Simulation summary

CaI2 (calcium iodide) in P-62m
functional: PBEsol
formation energy: -1.7 eV per atom
observed: CaI2 (P-3m1): formation enthalpy = -533.5 kJ/mol (single crystal, 298 K)

Sc-Zn-Ag compound ScZnAg2 in P4mm
functional: HSE06
formation energy: -0.2 eV per atom

ZnSc2GeN4 in I-4
functional: r²SCAN
formation energy: -1.0 eV per atom

CaTlO6I in P312
functional: PBEsol+D3
formation energy: -1.1 eV per atom